Simulation summary

LAK on r²SCAN geometries gives a Ga atom (bonded to 5 O; to 4 O without the defect; 3.43 Å from the defect) at interstitial H (charge -1; as a hydroxyl; nearest metals Ga at 2.4 Å, Ga at 2.5 Å, Ga at 2.8 Å, Ga at 3.0 Å and Ga at 3.2 Å) in amorphous Ga-Zn oxide (Ga:Zn = 5:1) (remark: such values missed their lab check; a learned potential made the glass; metals trap two of the electrons; includes a lasting rearrangement of the glass) a ⁷¹Ga quadrupole coupling constant (C_Q) of 25.8 MHz. HSE06 on r²SCAN geometries gives a Ga atom (bonded to 4 O at 1.82 to 1.92 Å) in a-In-Ga-O (cation ratio In:Ga = 2:1) (pristine structure from quench run 4) (remark: such values missed their lab check; a learned potential made the glass) a ⁷¹Ga quadrupole coupling constant (C_Q) of -18.6 MHz. HSE06 on r²SCAN geometries predicts that a Ga atom (bonded to 5 O at 1.85 to 1.98 Å) in a-Ga-Zn-O (cation ratio Ga:Zn = 2:1) (pristine structure from quench run 5) (remark: such values missed their lab check; a learned potential made the glass) has a ⁷¹Ga quadrupole coupling constant (C_Q) of 29.1 MHz. HSE06 on r²SCAN geometries predicts that a Ga atom (bonded to 4 O; 3.96 Å from the defect) at an O vacancy (charge 0; the missing O was bonded to 3 In and 1 Zn; nearest metals In at 1.9 Å, In at 2.2 Å, Zn at 2.5 Å, In at 2.6 Å and Ga at 3.2 Å) in amorphous In-Ga-Zn oxide (In:Ga:Zn = 4:1:1) (remark: such values missed their lab check; a learned potential made the glass) has a ⁷¹Ga quadrupole coupling constant (C_Q) of 23.2 MHz. HSE06 on r²SCAN geometries predicts that a Ga atom (bonded to 5 O; 3.94 Å from the defect) at an O vacancy holding two H (charge 0; as two H on metals; the missing O was bonded to 3 Ga; nearest metals Ga at 1.9 Å, Ga at 2.0 Å, Ga at 2.1 Å, Ga at 3.7 Å and Ga at 3.9 Å) in a-In-Ga-O (cation ratio In:Ga = 1:5) (remark: such values missed their lab check; a learned potential made the glass) has a ⁷¹Ga quadrupole coupling constant (C_Q) of -15.0 MHz. r²SCAN gives a Ga atom (bonded to 5 O at 1.84 to 2.07 Å) in a-Ga-Zn-O (cation ratio Ga:Zn = 1:1) (pristine structure from quench run 3) (remark: such values missed their lab check; a learned potential made the glass) a ⁷¹Ga quadrupole coupling constant (C_Q) of 16.6 MHz and an electric field gradient asymmetry parameter of 0.43. HSE06 on r²SCAN geometries gives a Ga atom (with a share of the trapped electrons; neighbours O at 1.91, 2.03, 2.05 and 2.19 Å; nearest metal Ga at 2.51 Å; 1.6 Å from the defect) at an O vacancy (charge 0; the missing O was bonded to 3 Ga; nearest metals Ga at 1.6 Å, Ga at 1.6 Å, Ga at 2.7 Å, Ga at 3.1 Å and Ga at 3.6 Å) in Ga2O3 with an amorphous structure (remark: such values missed their lab check; a learned potential made the glass) a ⁷¹Ga quadrupole coupling constant (C_Q) of -30.3 MHz and an electric field gradient asymmetry parameter of 0.34. r²SCAN gives a Ga atom (bonded to 4 O; 3.93 Å from the defect) at an O vacancy holding one H (charge +1; as H on metal; the missing O was bonded to 1 Ga and 3 Zn; nearest metals Zn at 1.6 Å, Ga at 2.3 Å, Zn at 2.5 Å, Ga at 3.0 Å and Zn at 3.2 Å) in amorphous In-Ga-Zn-O (In:Ga:Zn = 1:3:6) (remark: such values missed their lab check; a learned potential made the glass) a ⁷¹Ga quadrupole coupling constant (C_Q) of 18.2 MHz and an electric field gradient asymmetry parameter of 0.75. r²SCAN predicts that a Ga atom (bonded to 4 O at 1.81 to 1.91 Å) in a-Ga-Zn-O (cation ratio Ga:Zn = 1:5) (pristine structure from quench run 3) (remark: such values missed their lab check; a learned potential made the glass) has a ⁷¹Ga quadrupole coupling constant (C_Q) of 22.2 MHz and an electric field gradient asymmetry parameter of 0.73. r²SCAN predicts that a Ga atom (bonded to 4 O; 2.75 Å from the defect) at an O vacancy holding one H (charge +1; as H on metal; the missing O was bonded to 1 In, 1 Ga and 1 Zn; nearest metals Ga at 2.1 Å, Zn at 2.1 Å, In at 2.7 Å, Ga at 2.7 Å and Zn at 3.1 Å) in amorphous In-Ga-Zn oxide (In:Ga:Zn = 1:4:1) (remark: such values missed their lab check; a learned potential made the glass; the sign means little, as η is near 1) has a ⁷¹Ga quadrupole coupling constant (C_Q) of -10.2 MHz and an electric field gradient asymmetry parameter of 0.99. HSE06 on r²SCAN geometries predicts that a Ga atom (bonded to 4 O at 1.81 to 1.90 Å) (the lower in coupling of 2 such) in a-In-Ga-O (cation ratio In:Ga = 1:2) (pristine structure from quench run 6) (remark: such values missed their lab check; a learned potential made the glass) has a ⁷¹Ga quadrupole coupling constant (C_Q) of -17.1 MHz. LAK on r²SCAN geometries gives a Ga atom (bonded to 4 O; 3.24 Å from the defect) at interstitial H (charge -1; as H on metal; nearest metals Ga at 1.6 Å, Zn at 2.9 Å, Zn at 3.1 Å, Ga at 3.2 Å and Zn at 3.4 Å) in amorphous Ga-Zn oxide (Ga:Zn = 1:2) (remark: such values missed their lab check; a learned potential made the glass; usually not the lowest form at this charge) a ⁷¹Ga quadrupole coupling constant (C_Q) of -17.9 MHz. HSE06 on r²SCAN geometries predicts that a Ga atom (bonded to 5 O; 3.31 Å from the defect) at interstitial H (charge -1; as H on metal; nearest metals Zn at 1.7 Å, Ga at 2.0 Å, In at 2.2 Å, In at 2.3 Å and Zn at 2.9 Å) in amorphous In-Ga-Zn oxide (In:Ga:Zn = 2:3:1) (remark: such values missed their lab check; a learned potential made the glass; usually not the lowest form at this charge) has a ⁷¹Ga quadrupole coupling constant (C_Q) of -12.4 MHz. HSE06 on r²SCAN geometries predicts that a Ga atom (neighbours O at 1.82, 1.89 and 1.93 Å; H at 1.56 Å; nearest metal Ga at 2.88 Å; 1.56 Å from the defect) at an O vacancy with one H 3.0 Å away (charge +1; as H on metal; the missing O was bonded to 2 In and 2 Ga; the metals nearest to the vacant site are In at 2.2 Å, Ga at 2.4 Å, Ga at 2.4 Å, In at 2.8 Å and Ga at 3.4 Å) in amorphous In-Ga oxide (In:Ga = 1:1) (remark: such values missed their lab check; a learned potential made the glass) has a ⁷¹Ga quadrupole coupling constant (C_Q) of 26.8 MHz and an electric field gradient asymmetry parameter of 0.87. HSE06 on r²SCAN geometries gives a Ga atom (with a share of the trapped electrons; neighbours O at 1.88, 1.91 and 1.92 Å; nearest metal Zn at 2.58 Å; 1.63 Å from the defect) at an O vacancy with one H 2.2 Å away (charge -1; as H on metal; the missing O was bonded to 2 Ga and 1 Zn; the metals nearest to the vacant site are Ga at 1.6 Å, Zn at 1.7 Å, Ga at 2.7 Å, Zn at 3.1 Å and Zn at 3.2 Å) in amorphous In-Ga-Zn-O (In:Ga:Zn = 1:1:2) (remark: such values missed their lab check; a learned potential made the glass; metals trap two of the electrons, and in HSE06 such forms are almost never as stable as charge +1; includes a lasting rearrangement of the glass) a ⁷¹Ga quadrupole coupling constant (C_Q) of -20.9 MHz and an electric field gradient asymmetry parameter of 0.51. LAK on r²SCAN geometries gives a Ga atom (bonded to 5 O; 3.68 Å from the defect) at an O vacancy (charge +2; the missing O was bonded to 1 In, 2 Ga and 1 Zn; nearest metals Zn at 2.2 Å, Ga at 2.3 Å, Ga at 2.4 Å, In at 2.5 Å and Zn at 3.4 Å) in amorphous In-Ga-Zn-O (In:Ga:Zn = 3:1:2) (remark: such values missed their lab check; a learned potential made the glass) a ⁷¹Ga quadrupole coupling constant (C_Q) of 14.7 MHz. LAK on r²SCAN geometries predicts that a Ga atom (bonded to 4 O; to 5 O without the defect; 2.27 Å from the defect) at an O vacancy with one H 3.4 Å away (charge -1; as H on metal; the missing O was bonded to 2 Ga and 2 Zn; the metals nearest to the vacant site are Zn at 1.3 Å, Zn at 1.6 Å, Ga at 2.3 Å, In at 2.8 Å and Ga at 3.2 Å) in amorphous InGaZnO4 generated with a cooling rate of 3 K/ps (remark: such values missed their lab check; a learned potential made the glass; it may ionize in a larger cell; metals trap two of the electrons, and in HSE06 such forms are almost never as stable as charge +1) has a ⁷¹Ga quadrupole coupling constant (C_Q) of 19.8 MHz. LAK on r²SCAN geometries predicts that a Ga atom (neighbours O at 1.83, 1.89, 1.95 and 2.08 Å; H at 1.79 Å; nearest metal In at 3.06 Å; 1.79 Å from the defect) at an O vacancy holding one H (charge +1; as H on metal; the missing O was bonded to 1 In, 1 Ga and 1 Zn; nearest metals Ga at 1.8 Å, In at 2.1 Å, Zn at 2.3 Å, Ga at 3.1 Å and In at 3.7 Å) in amorphous In-Ga-Zn-O (In:Ga:Zn = 3:2:1) (remark: such values missed their lab check; a learned potential made the glass) has a ⁷¹Ga quadrupole coupling constant (C_Q) of -9.1 MHz and an electric field gradient asymmetry parameter of 0.86. r²SCAN predicts that a Ga atom (bonded to 4 O; 2.84 Å from the defect) at an O vacancy holding one H (charge +1; as H on metal; the missing O was bonded to 2 Ga and 1 Zn; nearest metals Ga at 1.6 Å, Zn at 2.6 Å, Ga at 2.7 Å, Ga at 2.9 Å and Ga at 3.1 Å) in amorphous In-Ga-Zn-O (In:Ga:Zn = 1:2:1) (remark: such values missed their lab check; a learned potential made the glass) has a ⁷¹Ga quadrupole coupling constant (C_Q) of -11.0 MHz and an electric field gradient asymmetry parameter of 0.77. HSE06 on r²SCAN geometries gives a Ga atom (bonded to 5 O; to 6 O without the defect; 2.21 Å from the defect) at an O vacancy holding one H (charge +1; as H on metal; the missing O was bonded to 1 In and 2 Ga; nearest metals Ga at 1.9 Å, Ga at 2.2 Å, In at 2.8 Å, In at 3.4 Å and In at 3.5 Å) in amorphous In-Ga-Zn-O (In:Ga:Zn = 3:1:1) (remark: such values missed their lab check; a learned potential made the glass) a ⁷¹Ga quadrupole coupling constant (C_Q) of 21.5 MHz. HSE06 on r²SCAN geometries predicts that a Ga atom (bonded to 4 O; 3.65 Å from the defect) at interstitial H (charge +1; as a hydroxyl; nearest metals In at 2.6 Å, Zn at 2.7 Å, In at 2.7 Å, Ga at 2.7 Å and In at 3.0 Å) in amorphous In-Ga-Zn oxide (In:Ga:Zn = 2:1:2) (remark: such values missed their lab check; a learned potential made the glass) has a ⁷¹Ga quadrupole coupling constant (C_Q) of 18.8 MHz. r²SCAN gives a Ga atom (bonded to 6 O; 3.44 Å from the defect) at an O vacancy (charge +2; the missing O was bonded to 4 In; nearest metals In at 2.0 Å, In at 2.2 Å, In at 2.3 Å, In at 2.3 Å and Ga at 3.4 Å) in amorphous In-Ga-Zn oxide (In:Ga:Zn = 10:1:1) (remark: such values missed their lab check; a learned potential made the glass) a ⁷¹Ga quadrupole coupling constant (C_Q) of -8.2 MHz and an electric field gradient asymmetry parameter of 0.49. LAK on r²SCAN geometries gives a Ga atom (bonded to 4 O; to 5 O without the defect; 3.29 Å from the defect) at an O vacancy (charge 0; the missing O was bonded to 2 In, 1 Ga and 1 Zn; nearest metals In at 1.8 Å, Zn at 1.9 Å, In at 2.3 Å, Zn at 3.2 Å and Ga at 3.2 Å) in amorphous In-Ga-Zn-O (In:Ga:Zn = 1:3:2) (remark: such values missed their lab check; a learned potential made the glass; includes a lasting rearrangement of the glass) a ⁷¹Ga quadrupole coupling constant (C_Q) of 13.4 MHz.